hybrid DFT (HSE06) run on rutile stannic oxide, Ga–Ga complex (GaSn–GaSn) (remark: the host may rearrange around Ga_Sn–Ga_Sn(+1)) finished: association energy (Fermi level at the valence band maximum, positive = bound) = -0.08 eV
DD-RSH-CAM run on Mg1 Se2 Zn1 [P-4m2], Mg antisite on the Zn site (MgZn) finished: (2+/0) transition level above the valence band = 0.16 eV, (2+/0) transition level below the conduction band = 3.56 eV
DFT (r2SCAN) run on Al1 Pt4 Zn3 [I4/mmm], (101) surface plane, top layer Zn, then Pt, Zn, Pt and Zn finished: E_vac − EF = 4.53 eV
r²SCAN+rVV10 run on Bi3 Tb4 [I-43d], (100) surface plane, top layer a half layer of Bi, then 2 Tb finished: scalar surface stress ½ Tr f (positive if tensile) = 0.5 N/m
r²SCAN with HSE06 band edges run on Ba3Ca2Si2N6 [C2/c], Cr on Ca's site (remark: further charges may be stable) finished: unpaired-spin count for q = +3 = 1, unpaired-spin count for q = +2 = 2, unpaired-spin count for q = +1 = 3, unpaired-spin count for q = 0 = 4, unpaired-spin count for q = -1 = 5
r²SCAN with HSE06 band edges run on pyrite platinum pernitride, Pt-site vacancy (VPt), chemical potentials set by the host's decomposition products (remark: further charges may be stable) finished: defect formation energy ΔHD,q (q = -4, EF = EV) = 10.34 eV
DFT (r2SCAN) run on h-yttrium indium oxide, (11-20) surface plane, top layer O, then 2 O, 3 In, 2 O, O and Y6O6 finished: computed E_gap at the surface = 2.50 eV
DFT (r2SCAN) run on Ge3 Sc5 [P63/mcm], (0001) surface plane, top layer a half layer of Sc, then Sc3Ge3 finished: scalar surface stress ½ Tr f (positive if tensile) = 0.1 N/m
r²SCAN+rVV10 with HSE06 band edges run on Cd1 Cu2 Se2 Si1 Te2 [Fmm2], Li on the Cd site (LiCd), in the growth environment that most promotes this defect finished: defect formation energy ΔHD,q (q = 0, EF = EV) = 0.63 eV, defect formation energy ΔHD,q (q = -1, EF = EV) = 0.68 eV
DFT (r2SCAN) run on Pt5 Pu1 [P6/mmm], (10-11) surface plane, top layer Pt, then Pt and Pt finished: E_vac − EF = 5.12 eV
DFT (r2SCAN) run on diamond-cubic carbon, Ni hopping between interstitial positions, q=0 finished: energy barrier for migration in three dimensions = 0.42 eV
r²SCAN+U run on perovskite calcium manganate [Pnma] finished: hull distance = 12 meV atom⁻¹, ρ = 4.61 g/cm3
hybrid DFT (HSE06) run on baddeleyite-type hafnium dioxide, N–Mg complex (NO–MgHf) finished: metastable (0/1−) acceptor level above the valence band = 2.67 eV, metastable (0/1−) acceptor level below the conduction band = 3.02 eV, metastable (1−/2−) double acceptor level above the valence band = 2.49 eV, metastable (1−/2−) double acceptor level below the conduction band = 3.20 eV, metastable (2−/3−) triple acceptor level above the valence band = 2.55 eV, metastable (2−/3−) triple acceptor level below the conduction band = 3.14 eV
r²SCAN with HSE06 band edges run on Al1 O6 Sb1 Sn1 [P-31c], Sb-site vacancy (VSb), in the growth environment that most promotes this defect (remark: further charges may be stable) finished: defect formation energy ΔHD,q (q = -3, EF = EV) = 17.20 eV, defect formation energy ΔHD,q (q = -4, EF = EV) = 20.74 eV, defect formation energy ΔHD,q (q = -5, EF = EV) = 24.67 eV
DFT (r2SCAN) run on BeP2 (beryllium diphosphide) [P41212], (101) surface plane, top layer BeP, then P, from the bulk band edges finished: ionisation energy = 5.82 eV
DFT (r2SCAN) run on orthorhombic dinickel silicide, P as a dilute alloying solute (remark: it replaces Si) finished: ΔH_sol at saturation = 0.42 eV, volume change = 0.2 Å³ per solute atom